An In atom (neighbours O at 2.10, 2.12, 2.22, 2.23, 2.31 and 2.46 Å; nearest metal Zn at 3.14 Å; 4.61 Å from the defect) at interstitial H (charge 0; as H on metal; nearest metals Zn at 1.9 Å, Zn at 2.8 Å, Zn at 3.0 Å, In at 3.0 Å and In at 3.1 Å) in a-InZnO (In:Zn = 5:1) was studied in HSE06 on r2SCAN geometries (remark: a learned potential made the glass; this method's Ga and In couplings were 30 to 70% too small in two measured radicals; the isotropic part lacks core polarization; this form is never the stable one in HSE06), where its isotropic hyperfine constant A_iso of ¹¹⁵In equals 34.3 MHz, its ¹¹⁵In HFCC (smallest-magnitude principal component) equals 29.9 MHz, its principal value of A(¹¹⁵In) with the second-largest magnitude equals 30.2 MHz and its ¹¹⁵In hyperfine coupling tensor principal component (largest in magnitude) equals 42.9 MHz.

Within r2SCAN, a carbon divacancy (V_{C}–V_{C}) in 4H-carborundum (in its lowest form at each charge) (remark: not checked against measurements) is found to have a charge-state transition level (2+/+) referenced to the VBM of 0.93 eV, a pressure coefficient of ε(+2/+1) − E_V of -6 meV/GPa and a pressure coefficient of the depth of the (+2/+1) charge transition level below the conduction band edge of 8 meV/GPa.

Within CCSD(T)//ωB97X-D3(BJ), the gas-phase reaction WF6 + SiH3NHSiH3 → W(N(SiH3)2)F5 + HF (second reactant: a molecular model of an imide bridge; surface modeled: silicon nitride) (remark: not checked against measurements; its basis overbinds saddles with such heavy atoms, so the barrier is probably too low) is found to have a ΔH‡ (298 K, singlet path, vs. separated reactants) of 97.9 kJ/mol.

Within r2SCAN+rVV10 with HSE06 band edges + a hydrogenic model with r2SCAN's band mass, substitutional magnesium on the indium site (Mg_{In}) in In3AlAs4 (space group P-43m, no. 215) (an ordered alloy) (remark: spin-orbit coupling matters here, and is left out; this method missed its lab check) is found to have a charge-state transition level (0/−) referenced to the VBM of 0.04 eV and a charge-state transition level (0/−) under the CBM of 0.99 eV.

Within r2SCAN, planar-constrained hexagonal h-Al0.75Sc0.25N with 2.08% of the cations replaced by La (stress-free, one quasi-random Al35Sc12LaN48 cell) (remark: not checked against measurements) is found to have a cell length a of 3.419 angstrom and a unit-cell parameter c of 4.296 angstrom.

Fluorine in an interstitial position (F_{i}) in α-aluminum(III) oxide (charge -1, no free-carrier scattering, 1e20 defects/cm³, 300 K, relaxation-time approximation) was studied in r2SCAN + T-matrix and Boltzmann transport (remark: this method missed its lab check on dopants that give free carriers; the defect's scattering is probably a little low), where its ν at 50% cumulative κ_L equals 4.3 THz and its phonon mean free path Λ corresponding to a normalized cumulative thermal conductivity of 50% equals 61 nm.

An O atom (bonded to 2 In and 1 Ga at 1.85 to 2.10 Å) in amorphous In-Ga-Zn oxide (In:Ga:Zn = 3:1:1) (defect-free, quenched sample 1) was studied in LAK on r2SCAN geometries (remark: such values missed their lab check; a learned potential made the glass), where its C_Q(¹⁷O) equals 4.19 MHz.

Within r2SCAN ΔSCF, a Zn atom (neighbours O at 1.90, 1.91 and 1.95 Å; H at 1.69 Å; nearest metal Zn at 2.96 Å; 1.69 Å from the defect) at an O vacancy holding one H (charge +1; as H on metal; the missing O was bonded to 2 In and 2 Zn; nearest metals Zn at 1.9 Å, In at 2.0 Å, In at 2.2 Å, Zn at 2.4 Å and Zn at 3.0 Å) in amorphous mixed oxide of indium, gallium and zinc in the atomic proportions 5:1:6 (remark: not checked against measurements; a learned potential made the glass; without the cell's charged background, about 0.2 eV higher per unit of positive charge) is found to have a Zn 2p binding energy relative to the average for zinc in the defect-free film of 0.39 eV.

Within DD-r2SCAN + one-dimensional multiphonon theory with HSE06 coupling, a complex of hydrogen in an interstitial position and hydrogen in an interstitial position (H_{i}–H_{i}) in m-hafnium(IV) oxide (net spin 0 μB at charge +2 and 1 μB at charge +1) (remark: one charge is never the lowest (negative U); the pair isn't bound at some charges; from an extrapolated curve; near or past the s-wave limit, so it only shows fast capture; such values missed their lab check badly, and real capture can be far faster) is found to have a direct multiphonon electron capture cross-section at room temperature, charge state +2 of 5.2e-12 cm².

Within PBE0-D4//rev-vdW-DF2, the sublimation 1/2 Fe2(C4H14NSi2)4(s) → FeC8H28N2Si4(g) (C4H14NSi2 has SMILES C[SiH](C)[N-][SiH](C)C) (molecular crystal, space group P-1, 1 formula unit per primitive cell) (remark: the same calculation in rev-vdW-DF2 missed its lab check on differences between like compounds; the crystal's bond lengths may be wrong, to judge by measurements) is found to have a static-lattice sublimation energy of 171.1 kJ/mol and a sublimation enthalpy at 298 K, estimated as the static lattice energy magnitude minus 2RT of 166.1 kJ/mol.

A surface Mo atom (bonded to 10 Mo, and to B and Cl of the adsorbate; level with the adsorbate-free surface's top heavy atom; one of 2 alike) beside the adsorbed product of the step BCl3 → BCl2* + Cl* on bare Mo(110) surface (coverage 0.89 per nm²) was studied in r2SCAN on r2SCAN+rVV10 geometries (remark: the product may have lower forms), where its Mo Bader charge (ground state) equals 0.19 e, its Mo Bader charge (core-hole state, incl. hole charge) equals -0.25 e and its spread of the Mo 3d5/2 initial-state shifts across like atoms (highest minus lowest) equals 0.06 eV.

Ti(NH2)I4 adsorbed on N/Ti-terminated TiN(100) was studied in r2SCAN+rVV10//rev-vdW-DF2 (remark: the same calculation in rev-vdW-DF2 missed its lab check), where its formation energy referenced to solid Ti and gas-phase HI, NH3 and H2 equals -9.52 eV.

Ti on Al's site in Al3Ti (space group I4/mmm) (site of multiplicity 2 and symmetry 4/mmm, D022 structure) was studied in RPBE + dilute-defect thermodynamics with r2SCAN vibrations (remark: not checked against measurements), where its log₁₀ of the thermal-equilibrium defect concentration per lattice site at 400 °C at exact stoichiometry equals -8.9, its lg c_d at thermal equilibrium, 400 °C, +0.2 at.% Al off stoichiometry, c_d per lattice site equals -15.2 and its lg c_d at thermal equilibrium, 400 °C, +0.2 at.% Ti off stoichiometry, c_d per lattice site equals -2.7.

TiI adsorbed on Si/Ti-terminated Ti5Si3(0001) was studied in RPBE//rev-vdW-DF2 (remark: the same calculation in rev-vdW-DF2 missed its lab check; its magnetic state may differ from rev-vdW-DF2's; some starts fell apart, so it may be short-lived), where its formation energy w.r.t. Ti(s) + HI(g) + H2(g) equals -2.19 eV.

Within r2SCAN+rVV10//rev-vdW-DF2, the reaction Mo((CH3)3CN)2(N(CH3)2)* → Mo((CH3)3CN)(N(CH3)2)* + (CH3)3CN* on Mo/N-terminated β-Mo2N(001) (remark: the same calculation in rev-vdW-DF2 missed its lab check; the program warned about an electronic state; the barrier may be too low, as DFT didn't follow the whole path) is found to have a reaction barrier measured from the adsorbed reactant of 1.07 eV.

Within r2SCAN, interstitial La in amorphous SiOCN containing 11% H (charge 0, mean over cells' lowest sites) (remark: the glass is a bond-switching model; charge or spin leaves the guest in some cells) is found to have a net atomic charge of La from Bader analysis of 2.12 e and a M_tot of 1 μB.

Within ωB97M-V/SMD//B3LYP-D4, the hydrolysis of the Si–H bond of the silicon cluster model Si(SiH3)3-H in water (3 further explicit waters, in pure water, associative path) (remark: this method missed its lab check) is found to have a ΔE_elec of the reactant complex vs. separated reactants of -18.7 kJ/mol, an electronic energy change from the isolated reactants to the first TS (silicon–oxygen bond formation and 2 hydrogen transfers) of 81.8 kJ/mol, an electronic energy of the intermediate (IM, adduct) relative to the separated-reactant asymptote of 79.5 kJ/mol, an electronic energy of the second transition state relative to the separated reactants (Si-H breaks and 2 H transfers) of 109.7 kJ/mol and an electronic energy of the product complex relative to the isolated reactants of -38.5 kJ/mol.

Within r2SCAN+rVV10, the reaction Si-CH3 + HCl → Si-Cl + CH4 of one molecule with one Si-CH3 bond in Si40C44H60 model of a-SiC:H at 42 at% H (at one 1.88 Å bond picked for a low transition state and as typical, with the attacked Si bonded to 4 C, and the leaving C to 3 H and 1 Si at angles of 106°, 108° and 120° to the bond) (remark: this method missed its lab check on reaction energies; the glass is a bond-switching model) is found to have a ΔE_r (free gas + empty glass → reacted glass + free gaseous byproduct, < 0 if favorable) of -1.29 eV.

V_O containing one H in amorphous In_3Ga_1Zn_2O_x (charge +1, with H bonded to In at 1.92 Å, In at 2.02 Å, In at 2.34 Å, and 2.64 Å from the nearest O) was studied in r2SCAN (remark: a learned potential made the glass; this method's wavenumbers just missed their lab check), where its highest harmonic wavenumber of H equals 1310 cm^-1 and its Q_B(H) equals -0.48 e.

Within r2SCAN, an O atom (bonded to 3 In and 1 Ga; 2.48 Å from the defect) at an O vacancy holding two H (charge +2; as one H on metal and a hydroxyl; the missing O was bonded to 4 In; nearest metals In at 2.1 Å, In at 2.2 Å, In at 2.3 Å, In at 2.7 Å and In at 3.6 Å) in amorphous In-Ga-Zn oxide (In:Ga:Zn = 4:1:1) (remark: not checked against measurements; a learned potential made the glass; includes a lasting rearrangement of the glass; without the cell's charged background, about 0.2 eV higher per unit of positive charge; with the core hole its sign may differ) is found to have an O 1s XPS binding energy shift (initial-state approximation) referenced to the mean of all O sites in the defect-free film of 0.51 eV and an O 1s binding energy shift in the initial-state approximation, relative to the same atom without the defect of 0.34 eV.

the reaction CCH2CH2CCCHCHC* + O* → CCHCH2CCCHCHC* + OH* on Ru(0001) was studied in rev-vdW-DF2 (remark: this method missed its lab check), where its E_act vs. separately adsorbed reactants equals 1.65 eV.

An O atom (bonded to 3 Ga; 2.64 Å from the defect) at an O vacancy holding two H (charge 0; as two H on metals; the missing O was bonded to 1 In and 2 Ga; nearest metals Ga at 1.8 Å, In at 2.2 Å, Ga at 2.5 Å, Ga at 2.9 Å and Ga at 3.5 Å) in a-InGaO (In:Ga = 3:1) was studied in r2SCAN (remark: not checked against measurements; a learned potential made the glass; with the core hole its sign may differ), where its O 1s XPS binding energy shift (initial-state approximation) referenced to the mean of all O sites in the defect-free film equals 0.00 eV and its O 1s binding energy shift in the initial-state approximation, relative to the same atom without the defect equals -0.31 eV.

ZrO2 (Pca2₁) doped with Ti at 6.25% of the cation sublattice ((111) film at +2% biaxial strain, one quasi-random Zr30Ti2O64 cell, single domain, axis 1 the long one and 3 along the polarization as counted from fluorite) was studied in PBEsol (remark: not checked against measurements), where its second-order elastic constant C44 equals 72 GPa, its second-order elastic constant C55 equals 48 GPa and its second-order elastic constant C66 equals 92 GPa.

ZrO2 (Pca2₁) doped with Ge at 6.25% of the cation sublattice ((111) film at 0% biaxial strain, one quasi-random Zr30Ge2O64 cell, single domain, axis 1 the long one and 3 along the polarization as counted from fluorite) was studied in r2SCAN (remark: not checked against measurements), where its second-order elastic constant C44 equals 78 GPa, its second-order elastic constant C55 equals 53 GPa and its second-order elastic constant C66 equals 94 GPa.